Calculated properties

r2SCAN meta-GGA gives an interstitial hydrogen atom (H_{i}) in TiTaC2 (space group P63/mmc, no. 194) (remark: in a cell of 24 atoms) a binding energy for single-H insertion of -0.68 eV and a partial atomic volume of a single added H atom of 2.4 Å3.
r2SCAN meta-GGA predicts that ReSi3P3 (space group Pm, no. 6) has a heat of formation of -0.15 eV atom⁻¹.
HSE06 hybrid DFT gives BaSiP2 (space group I-42d, no. 122) a calculated VBM–CBM gap of 1.51 eV.
r2SCANh predicts that RaBa16Bi7In7UO48 (space group P1, no. 1) has a heat of formation of -2.25 eV atom⁻¹.
r2SCAN meta-GGA gives Lu3Ta12NbO36 (space group Pm, no. 6) a G of 80 GPa and a Young's modulus E of 202 GPa.
r2SCAN meta-GGA gives Sr4Hf3O10 (space group I4/mmm, no. 139) a calculated VBM–CBM gap of 4.30 eV.
r2SCAN meta-GGA gives Pd9Au2Hg2SnSb2 (space group Cmmm, no. 65) a net magnetization of 0.00 μ_B/atom.
r2SCAN meta-GGA gives the (110) surface of Ti5S8 (space group C2/m) (slab: large) a DFT-r2SCAN adsorption energy of atomic chlorine of -0.93 eV, an OH adsorption energy using the regularized-restored SCAN (r²SCAN) functional of -0.63 eV and a r2SCAN adsorption energy of Cl relative to that of OH of -0.30 eV.